formula, space group, system, theory, remark, result
titanium aluminide (TiAl), No. 123, "L10 structure, in compression along [100], other stresses relaxed", RPBE, -, compressive load per unit instantaneous area at 0.8% axial shortening 0.87 GPa; compressive load per unit instantaneous area at 2% axial shortening 1.98 GPa; compressive load per unit instantaneous area at 4% axial shortening 3.58 GPa; compressive load per unit instantaneous area at 6% axial shortening 5.28 GPa; compressive load per unit instantaneous area at 8% axial shortening 6.97 GPa; compressive load per unit instantaneous area at 10% axial shortening 8.34 GPa
ruthenium monosilicide (RuSi), No. 221, "in compression along [111], other stresses relaxed", PBEsol, past the first instability in r2SCAN, compressive load per unit instantaneous area at 24% axial shortening 304.2 GPa; compressive load per unit instantaneous area at 26% axial shortening 359.5 GPa; compressive load per unit instantaneous area at 28% axial shortening 422.7 GPa; compressive load per unit instantaneous area at 30% axial shortening 494.4 GPa
indium(III) arsenide (InAs), No. 216, "in compression along [110], other stresses relaxed", r2SCAN, -, compressive load per unit instantaneous area at 0.8% axial shortening 0.63 GPa; compressive load per unit instantaneous area at 2% axial shortening 1.61 GPa; compressive load per unit instantaneous area at 4% axial shortening 3.37 GPa; compressive load per unit instantaneous area at 6% axial shortening 5.29 GPa; compressive load per unit instantaneous area at 8% axial shortening 7.30 GPa; compressive load per unit instantaneous area at 10% axial shortening 9.47 GPa
cadmium telluride (CdTe), No. 216, "in compression along [111], other stresses relaxed", r2SCAN, -, compressive load per unit instantaneous area at 12% axial shortening 5.36 GPa; compressive load per unit instantaneous area at 14% axial shortening 6.09 GPa; compressive load per unit instantaneous area at 16% axial shortening 6.76 GPa; compressive load per unit instantaneous area at 18% axial shortening 7.43 GPa; compressive load per unit instantaneous area at 20% axial shortening 8.06 GPa; compressive load per unit instantaneous area at 22% axial shortening 8.68 GPa
boron arsenide (BAs), No. 216, "in compression along [111], other stresses relaxed", PBEsol, -, compressive load per unit instantaneous area at 12% axial shortening 47.3 GPa; compressive load per unit instantaneous area at 14% axial shortening 55.5 GPa; compressive load per unit instantaneous area at 16% axial shortening 63.4 GPa; compressive load per unit instantaneous area at 18% axial shortening 70.9 GPa; compressive load per unit instantaneous area at 20% axial shortening 77.8 GPa; compressive load per unit instantaneous area at 22% axial shortening 81.4 GPa
titanium disilicide (TiSi₂), No. 70, "C54 structure, axes b < a < c, in compression along [100], other stresses relaxed", RPBE, -, compressive load per unit instantaneous area at 0.8% axial shortening 2.44 GPa; compressive load per unit instantaneous area at 2% axial shortening 6.41 GPa; compressive load per unit instantaneous area at 4% axial shortening 14.0 GPa; compressive load per unit instantaneous area at 6% axial shortening 22.8 GPa; compressive load per unit instantaneous area at 8% axial shortening 32.8 GPa; compressive load per unit instantaneous area at 10% axial shortening 44.0 GPa
tantalum trialuminide (TaAl₃), No. 139, "D022 structure, in compression along [001], other stresses relaxed", RPBE, -, compressive load per unit instantaneous area at 12% axial shortening 30.7 GPa; compressive load per unit instantaneous area at 14% axial shortening 31.6 GPa; compressive load per unit instantaneous area at 15% axial shortening 30.8 GPa; compressive load per unit instantaneous area at 16% axial shortening 29.6 GPa